Calculated properties

DFT-PBEsol gives K$_2$PdC$_2$ (space group P$\bar{3}$m1, No. 164) (in the Rb$_2$PdC$_2$ lattice) (remark: doubtful) a static dielectric constant of 13.5.
DFT-PBE gives NaKCl2 (space group R-3m) a static dielectric constant of 6.3.
DFT-PBEsol predicts that LaCuOSe (space group P4/nmm, No. 129) (under biaxial strain of +3% in the (001) plane, other dimensions fixed) has a static dielectric constant of 27.0.
DFT-PBE predicts that Ba$_2$SnTiO$_6$ (space group R$\bar{3}$m, No. 166) (in the Pb$_2$SnTiO$_6$ lattice) has a static dielectric constant of 32.6.